Computed values

With r2SCAN+rVV10, we obtain for Bi<sub>2</sub>MgF<sub>12</sub> (space group No. 2) a bulk modulus divided by modulus of rigidity of 1.40, a longitudinal sound velocity v<sub>L</sub> of 3.11 km/s, a transverse elastic wave velocity v<sub>t</sub> of 1.88 km/s, an average sound velocity of 2.08 km/s, a θ<sub>Debye</sub> of 262 K and a theoretical minimum κ<sub>L</sub> of 0.68 W/m-K.